Computed values

Compound, Case, Theory, Remark, Result
bare RuAl(110) surface, "surface Ru atom (bonded to 6 Al and 4 Ru, and to 2 C and Co of the adsorbate; 0.3 Å above the adsorbate-free surface's top heavy atom) beside reacted CoCp2 (split into C10H8Co (on Ru) and 2 × H (on Ru)), coverage 1.00 per nm²", PBEsol ΔSCF on r2SCAN+rVV10 geometries, "its lab check passed, but had no case like this; other products may be lower", ruthenium 3d5/2 core-electron binding energy shift (ΔCEBE) from the same level in the substrate 0.47 eV
gaseous Fe(C4H6)(CO)3, name: (butadiene)tricarbonyliron, r2SCAN-D4//ωB97X-D3(BJ), not checked against measurements; the double hybrid and the other functionals disagree, EA_ad (rearranged anion structure) 1.05 eV; anion VDE (rearranged anion structure) 2.80 eV
4H-carborundum, "fluorine substitutional on carbon (F_{C}), 4H polytype, charge +3, on the C site with 4 Si at 1.88 to 1.90 Å, atom: Si with 3 C at 1.82 to 1.83 Å and 1 F at 1.88 Å, 1.9 Å from the defect", r2SCAN ΔSCF, such values missed their lab check; the frozen core may make Si's shifts 10 to 20% too large, Si 2p binding energy shift with respect to the corresponding site in the pristine bulk 2.26 eV; ΔE_B(Si 2p) relative to the perfect-crystal Si site average 2.24 eV; initial-state contribution to the Si 2p core-level shift relative to the same site in the perfect crystal 2.15 eV; ΔE_B(Si 2p) due to final-state effects (vs. the same site in the pristine host) 0.11 eV
gas-phase addition reaction of MoOCl₄ with NH₃ giving Mo(NH₂)(OH)Cl₄, -, ωB97X-D3(BJ), -, "q(Mo) (Hirshfeld, reactant 1) 0.82 e; H–N interatomic distance for the bond undergoing reaction in the second reactant 1.01 Å; Mayer bond order of the reacting H-N bond in the second reactant 1.00"
bare amorphous InGaZnO4, "C atom (in CH3; bonded to 3 H, and to Ga of the surface) of reacted GaMe3 (split into C2H6Ga (on O) and CH3 (on Ga)), coverage 0.86 per nm²", r2SCAN on r2SCAN+rVV10 geometries, "one small patch, and a learned potential made the glass; other products may be lower", ground-state QTAIM charge of C -0.45 e; atoms-in-molecules (AIM) charge on C with the core vacancy present and its charge counted -1.22 e; increase in the adsorbate's Bader electron population with the core hole (an overestimate of the charge transfer) 0.38
"wz-CoO(0001) with 5.7 bridging OH nm⁻², as a model of the native oxide on cobalt", "reaction MoCl5 → MoCl5* (between the inhibitors) at a full inhibitor layer of acetic acid (bound by AcOH + OH* → C2H3O2* + H2O; 5.7 per nm²), less one molecule per cell,, 1.40 nm² cell", HSE06-D3(BJ)//r2SCAN+rVV10, not checked against measurements; its electronic state is in doubt, ΔE_rxn (separated reactants → adsorbed products) -1.27 eV
gas-phase dissociation ZnEt2(OH2) → ZnEt(OH2) + C2H5, -, r2SCAN-D4//ωB97X-D3(BJ), not checked against measurements, bond dissociation energy (BDE) at 0 K 2.65 eV
"p(2×1)-O/Mo(110) (0.5 ML, threefold hollow)", "Hf atom (bonded to 4 O, and to 2 O of the surface) of intact adsorbed Hf(OMe)4, coverage 0.89 per nm²", r2SCAN ΔSCF on r2SCAN+rVV10 geometries, "its lab check passed, but had no case like this; its calibration, in a metal, may not carry over; less sure for a transition metal in a compound", binding energy E_b of the hafnium 4f7/2 level with respect to the Fermi energy after calibration to one experimental line 16.26 eV
SH on hydroxylated α-Al₂O₃(0001) with 15.3 bridging OH per nm², "coverage 0.73 per nm², intact", r2SCAN+rVV10, -, "deformation energy of the substrate 0.06 eV; ΔE_def of the adsorbate 0.00 eV; interaction energy (E_int) of the distorted fragments, adsorbate and surface -0.66 eV; nonlocal vdW term of the adsorption energy -0.14 eV; adsorption ΔZPE 0.06 eV; top harmonic vibrational wavenumber of the adsorbate 2689 1/cm"
a free-standing (111) film of 5 cation layers cut from polar orthorhombic (Pca21) ZrO2, "polar axis c, with 3 H2O taken up on each face per 46 Å² cell", r2SCAN+rVV10, not checked against measurements, bulk-normalized polar displacement at the slab center (component along the bulk polarization) 69 %; magnitude of the in-plane relative cation–anion displacement in the middle of the slab 0.203 Å; relative cation–anion displacement at the centre of the film (positive for cations shifted towards the positive surface) 0.061 Å
"H-terminated Si(100)-(2×1), one H per dimer atom, with 2.5 HF per nm² adsorbed", "removal of one surface atom as SiF2(g), 1.18 nm² cell", rev-vdW-DF2//r2SCAN+rVV10, "not checked against measurements; a rebuilt layer, which a real surface needn't reach; an upper bound", "energy cost of removal at the easiest site found, with any ligands abstracted from the surface 1.80 eV"
Si₃Ge in the P-4m2 structure with 1.04% substitution of Si by In (3.8×10²⁰ cm⁻³), "ordered alloy, periodic array of neutral dopants, site beside 2 Si and 2 Ge, at the undoped r2SCAN lattice, site symmetry mm2, no spin-orbit coupling", LAK on r2SCAN geometries, "the same calculation in HSE06 missed its lab check; another form is close in energy, and other methods may prefer it", calculated change in the gap between the host-like VBM and CBM on doping -0.125 eV
N₂H₄(ads) → 2 NH₂(ads) on Ir(111) with 13.6 preadsorbed F atoms per nm², 1.03 nm² cell, optB88-vdW//rev-vdW-DF2, "the same calculation in rev-vdW-DF2 missed its lab check on clean surfaces' barriers; no saddle, and the path may rise further", E_max(proposed path) − E(adsorbed reactant) 0.81 eV; maximum of the proposed path's energy profile (separately adsorbed products set to zero) 0.60 eV
step Co(CH₃CH(CH₃)NCHCHNC(CH₃)CH₃)* → Co* + CH₃CH(CH₃)NCHCHNC(CH₃)CH₃* on the Al/Co-terminated CoAl(110) surface, -, harmonic transition-state theory on RPBE//rev-vdW-DF2, may include the slab's own magnetism; the program warned about an electronic state; the saddle has no imaginary mode on a rigid slab, log10 of the reverse reaction rate per site in s⁻¹ at unit coverages and 300 °C 2.6
bare Cu(111), "reaction [C12H28NSi]* + Hf(NMe2)4 → NMe2* + [C12H28NSi]Hf(NMe2)3* (Hf(NMe2)4 = tetrakis(dimethylamido)hafnium) at a full inhibitor layer of (dimethylamino)dimethyl(octyl)silane (bound by SiMe2(nOct)(NMe2) → SiC12H28N* + ½ H2; 1.3 per nm²), 1.48 nm² cell, gas at 10 Pa", transition-state theory on rev-vdW-DF2//r2SCAN+rVV10, "not checked against measurements; an unconfirmed saddle; the product can fall back, so it assumes a further step that takes 1 s; with estimated vibrations", "log10 of the net rate per site in s⁻¹ at 150 °C, for this reaction in the absence of competing ones -25.8; log10 of the net rate per site in s⁻¹ at 250 °C, for this reaction in the absence of competing ones -24.4; log10 of the net rate per site in s⁻¹ at 350 °C, for this reaction in the absence of competing ones -23.5"
sphalerite zinc monoselenide, "germanium substitutional on selenium (Ge_{Se}), with the pure elements as reservoirs", HSE06 hybrid DFT, not checked against measurements, formation energy with the Fermi level at midgap 4.18 eV; most stable charge state with the Fermi level at midgap 0.00 e; energy of formation for net charge +2 with the electron chemical potential at the VBM 2.87 eV; energy of formation for net charge +1 with the electron chemical potential at the VBM 3.48 eV; energy of formation for net charge 0 with the electron chemical potential at the VBM 4.18 eV; energy of formation for net charge -1 with the electron chemical potential at the VBM 5.61 eV